First-principles data

r2SCAN with HSE06 band edges gives a v_Mg center in T2-MgAl2C2 (growth conditions most conducive to defect formation) (remark: further charges may be stable) a formation energy at the VBM for charge state +2 of 4.80 eV, a formation energy at the VBM for charge state 0 of 4.23 eV, a formation energy at the VBM for charge state -1 of 4.25 eV and a formation energy at the VBM for charge state -2 of 4.35 eV.

HSE06 hybrid DFT gives the (01-12) surface plane of KTe3O6F [No. 148] (outermost layer Te, subsurface O, from the bulk band edges) an ionization potential (IP) of 7.23 eV.

r2SCAN meta-GGA predicts that the (10-1) surface plane of strontium metaniobate (SrNb2O6) [No. 14] (outermost layer O (out of Nb2O), subsurface O, O, O, 2 Nb (out of Nb2O) and O) has an energy of occupied surface states above the valence band maximum of 0.36 eV and a mean of the two principal surface stresses (tension positive) of 1.4 N/m.

r2SCAN with HSE06 band edges gives a v_N center in cubic aluminum nitride [No. 216] a N_unpaired (q = +3) of 0.00, a N_unpaired (q = +2) of 1, a N_unpaired (q = +1) of 0.00 and a N_unpaired (q = 0) of 1.

HSE06 hybrid DFT predicts that the (11-1) surface plane of monoclinic lanthanum niobate (outermost layer O, subsurface La, from the bulk band edges) has an ionization potential (IP) of 6.22 eV.

HSE06 hybrid DFT gives the (100) surface plane of barium phosphide Ba5P4 [No. 64] (outermost layer P, subsurface 2 Ba, from the bulk band edges) an ionization potential (IP) of 4.33 eV.

r2SCAN meta-GGA predicts that the In_Ga-S_N complex in alpha-gallium nitride has a binding energy Eb (In_Ga⁰ + S_N⁺ -> (In_Ga-S_N)⁺, positive = bound) of -0.21 eV.

HSE06 hybrid DFT predicts that an As_Se center in rubidium silver selenide RbAgSe4 [No. 19] (position 4a, x/a = 0.14, y/b = 0.36, z/c = 0.82) has a charge-state transition level (+/0) referenced to the VBM of 0.44 eV, a charge-state transition level (+/0) under the CBM of 1.51 eV, a charge-state transition level (0/-) referenced to the VBM of 1.09 eV and a charge-state transition level (0/-) under the CBM of 0.85 eV.

r2SCAN meta-GGA gives the (001) surface plane of intermetallic TbNiGa [No. 62] (outermost layer Ga, subsurface Ni) an electron work function of 4.04 eV.

r2SCAN+rVV10 gives the (10-10) surface of Nb3Te4 [P63/m] (ending in Te over 2 Te) an electron work function of 4.74 eV.

r2SCAN with HSE06 band edges gives Mn on Si's site in α-Si3N4 [P31c] (site 6c at 0.08 0.51 0) (remark: further charges may be stable) a zero-phonon energy for hole capture at a centre of charge -2 of 3.70 eV, a structural relaxation energy after a defect of charge -2 captures a hole of 0.80 eV, a mean phonon energy Eph for capture of a hole by the -2 charge state of 92 meV, a lower-bound Huang-Rhys factor for capture of a hole by the defect with charge -2 of 8.7, a classical activation energy for non-radiative capture of a hole by the defect with charge -2 of 2.61 eV and a peak photon energy emitted if hole capture by the -2 charge state is radiative of 2.90 eV.

r2SCAN meta-GGA gives the (10-10) surface plane of calcium silver arsenide CaAgAs [No. 189] (outermost layer Ag, subsurface As and, on the other side, outermost layer CaAgAs, subsurface Ag) a surface energy γ̄ (mean of top and bottom surfaces) of 1.02 J m⁻² and a mean tensile surface stress τ (in-plane average) of 0.1 N/m.

r2SCAN with HSE06 band edges predicts that a v_Tm center in lanthanum thulium oxide LaTmO3 [No. 62] (growth conditions most conducive to defect formation) (remark: further charges may be stable) has a defect formation energy at mid-gap of -0.19 eV.

r2SCAN meta-GGA gives intermetallic Y4RuCu3 [No. 123] a formation energy from the elements of -0.27 eV/atom.

r2SCAN+rVV10 with HSE06 band edges gives a H_i center in magnesium mercury tin phosphide MgHgSn2P4 [No. 82] (growth conditions most conducive to defect formation) a formation energy at the VBM for charge state +1 of 0.49 eV and a formation energy at the VBM for charge state -1 of 2.94 eV.

r2SCAN with HSE06 band edges gives a H_i center in copper zinc indium sulfide Cu2ZnIn2S5 [No. 8] (growth conditions most conducive to defect formation) a formation energy at the VBM for charge state +1 of 0.77 eV and a formation energy at the VBM for charge state -1 of 2.65 eV.

r2SCAN with HSE06 band edges gives an Al_Ge center in Ge5Si11 [No. 1] (lattice site 1a (0.49 0.43 0.69), growth environment most favourable for its incorporation) a defect formation energy at mid-gap of 0.34 eV.

r2SCAN meta-GGA gives the (001) surface plane of Y211 (BaY2CuO5) [No. 62] (outermost layer Cu, subsurface 2 O) a surface relaxation Δz of the outer Cu atoms (relative to the slab center, outward positive) of 0.42 angstrom.

r2SCAN+rVV10 predicts that the (001) surface plane of silver copper tantalum selenide AgCu2TaSe4 [No. 111] (outermost layer a half-occupied layer of Ag, subsurface 2 Se) has a surface energy of 0.50 J m⁻².

r2SCAN+U gives the (001) surface plane of SrMn(SeO3)2 [No. 14] (outermost layer MnSeO, subsurface a half-occupied layer of O, a half-occupied layer of O and O, from the bulk band edges) an electron affinity of 1.43 eV.

r2SCAN with HSE06 band edges predicts that K on Ba's site in Ba3Hf2O7 [I4/mmm] (site 4e at 0 0 0.19) has an emission linewidth at room temperature for electron capture by the 0 charge state of 0.61 eV.

r2SCAN meta-GGA gives the (110) surface of L12 ZrAl3 [Pm-3m] (ending in half a plane of Al over ZrAl) a mean of the two principal surface stresses (tension positive) of 1.2 N/m.

r2SCAN+rVV10 with HSE06 band edges gives interstitial H in Mg4ZnSe5 [R3m] a charge-state transition level (+/-) referenced to the VBM of 1.60 eV and a charge-state transition level (+/-) under the CBM of 1.45 eV.

r2SCAN meta-GGA gives the (111) surface of L12 FePt3 [Pm-3m] (ending in FePt3 over FePt3) an electron work function of 5.31 eV.

r2SCAN+rVV10 gives a self-trapped hole (STH) in tetragonal barium tetrafluorostannate an energy gain of the trapped state over the delocalized state of 1.21 eV, an Et − Ev of 2.74 eV, a lattice distortion energy of 1.53 eV and an activation energy for hopping of 0.19 eV.

DD-RSH-CAM gives S vacancy in AgHg2GaS4 [I-42m] (remark: further charges may be stable) a charge-state transition level (2+/0) referenced to the VBM of 1.13 eV and a charge-state transition level (2+/0) under the CBM of 0.39 eV.

r2SCAN with HSE06 band edges predicts that Li on Sr's site in Ba2SrO3 [Immm] has an E_ZPL (electron capture, initial charge 0) of 3.03 eV, a Franck–Condon shift for electron capture at charge 0 of 0.72 eV, a ⟨ħω⟩ (e⁻ capture, initial q = 0) of 37 meV, a Huang–Rhys factor (lower bound) for electron capture in the 0 charge state of 19.4, a classical activation energy for non-radiative electron capture by a centre of charge 0 of 1.84 eV and a photoluminescence peak energy for radiative recombination of a conduction-band electron with the defect in charge state 0 of 2.30 eV.

r2SCAN meta-GGA gives the (31-1) surface plane of calcium nickel ruthenium oxide Ca2NiRuO6 [No. 12] (outermost layer a half-occupied layer of O, subsurface a half-occupied layer of O and O, from the bulk band edges) an ionization potential (IP) of 5.94 eV.

r2SCAN meta-GGA gives the (110) surface plane of calcium palladium oxide CaPd3O4 [No. 223] (outermost layer Pd, subsurface PdO2) an electron work function of 4.33 eV.

r2SCAN+rVV10 predicts that the (01-1) surface plane of Pd(AsF6)2 [No. 2] (outermost layer F, subsurface F and F) has a surface relaxation Δz of the outer F atoms (relative to the slab center, outward positive) of -0.75 angstrom.

r2SCAN meta-GGA gives a neutral v_Tl center in TlCuPO4 [No. 15] (thallium-rich environment) a formation energy before geometry optimization of 3.33 eV.

r2SCAN+rVV10 with HSE06 band edges gives La on Ca's site in anti-Ruddlesden-Popper Ca4Sb2O [I4/mmm] (site 4e at 0 0 0.17, in the growth that favours it most) a defect formation energy at mid-gap of -0.27 eV.